crystal  symmetry  case  method  remark  result
CaGeO3 perovskite  Pnma  Sn substituting for Ca, 1 in 8  r2SCAN  -  energy of substitution 6.0 eV
InAl2NAs2  Cm  (010) surface, 5.6 Å film  r2SCAN+D3(BJ)  -  EA 4.3 eV
gamma-MoC  -  tin on the molybdenum site, substitution level 1/18  vdW-DF3-opt2  -  energy of substitution 5.4 eV
GaPt2Sc2  Immm, No. 71  (100)-oriented surface, 4.2 Å thick layer  r2SCAN+SOC  doubtful: it includes the strain energy of another functional's geometry  surface energy per unit area 1.6 J/m²